{"compound": "sodium iron double tungstate", "space_group": "P2/c, No. 13", "method": "r²SCAN+U", "volume [Å³ per atom]": 11.8}
{"compound": "La6Sb3P2Se", "space_group": "C2/m, No. 12", "method": "r²SCAN+rVV10", "volume [Å³ per atom]": 31.1}
{"compound": "CaMg2Au4Ga", "space_group": "R-3m, No. 166", "method": "r2SCAN", "volume [Å³ per atom]": 19.4}
{"compound": "EuOs4Sb12", "space_group": "Im-3, No. 204", "method": "r²SCAN+rVV10", "volume [Å³ per atom]": 23.9}
{"compound": "Hf3Cu6Ga5", "space_group": "Immm, No. 71", "method": "r2SCAN", "volume [Å³ per atom]": 14.8}
{"compound": "potassium graphitide", "space_group": "Fddd, No. 70", "method": "r2SCAN", "volume [Å³ per atom]": 12.5}
{"compound": "C10H28Cl4N4O4", "space_group": "P-1", "method": "r²SCAN+rVV10", "volume [Å³ per atom]": 9.3}
{"compound": "Cs4OF2", "space_group": "Pbam, No. 55", "method": "r²SCAN+rVV10", "volume [Å³ per atom]": 28.4}